PBEsol run on Ga4AlPAs4 in R3m, -0.75% biaxial strain in the (0001) plane (remark: without LO-TO splitting) finished: highest-frequency Γ mode without LO–TO splitting = 431 cm⁻¹
HSE06 run on Ir2PdMg3 in Cmmm finished: formation enthalpy = -0.54 eV atom⁻¹